First-principles data

We ran rVV10 on ordered SnSe₁.₅Te₀.₅ [P3m1] and found that its volume is 29 Å3/atom.

When Pb₄P₂IBr [P2/m] is calculated with PBEsol+SOC, the volume is 29 Å3/atom.

When NiAs-type PtSn [P6₃/mmc] is calculated with r2SCAN, the ρλ perpendicular to the c-axis is 8.623 10⁻¹⁶ Ω m² and the c-axis resistivity scaling figure of merit (ρ_0λ) is 16.13 10⁻¹⁶ Ω m².

When ordered Ga₀.₅Al₀.₅N [P4/mmm] (at 6 GPa) is calculated with PET-OMat-S (machine-learned potential) (remark: without LO-TO splitting), the highest phonon wavenumber at q = 0 (without LO–TO splitting) is 651 cm-1.

When SnPbGe₃Si₃ [Pm] (+2% biaxial strain in the (001) plane) is calculated with PET-OMAD-S (machine-learned potential), the lowest zone-centre optic mode frequency (negative when imaginary) is 42.62 cm-1.

We ran r2SCAN-L on Sr₂CrO₂Cl₂ [I4/mmm] (remark: not the ground state) and found that its net magnetization is 0.6 Bohr magnetons per atom.

We ran EAM (force field) on D0a TiCu₃ (-1% uniaxial strain along [100]) and found that its volume is 13 Å3/atom.

When CrCuTe4 [P2/m] is calculated with HSE06, the net magnetization is 0.5 Bohr magnetons per atom.

When SrCaLi₂P₂ [P3̄m1] is calculated with r2SCAN, the volume is 21 Å3/atom.

We ran MACE-MPA-0 (machine-learned potential) on ordered ZnS₀.₅Te₀.₅ [I4̄2d] and found that its volume is 24 Å3/atom.

We ran LDA on Zn₂SiGeSe₆ [R3] and found that its lowest zone-centre optic mode frequency (negative when imaginary) is 55.24 cm-1.

We ran r2SCAN on MgY₃N [Pm3̄m] and found that its compression modulus is 75 GPa.

When Sc₂O₂Se [P3̄m1] is calculated with PBEsol (remark: doubtful), the c-axis length is 6.414 Å.

We ran r2SCAN on Ba₂MgCdAu₄Zn₂ [C222] and found that its heat of formation is -0.6 eV/atom.

When Be₂Sn₂P₃Sb [C2] is calculated with PBEsol, the lowest zone-centre optic mode frequency (negative when imaginary) is 80.61 cm-1.

When Al3NSb2 [I-4m2] is calculated with r2SCAN (remark: without LO-TO splitting), the highest phonon wavenumber at q = 0 (without LO–TO splitting) is 430 cm-1.